r2SCAN+D3(BJ) predicts that Mo₄Se₇Te [Cm, #8] (remark: doubtful) has a mean electron mass of 0.58 m_e.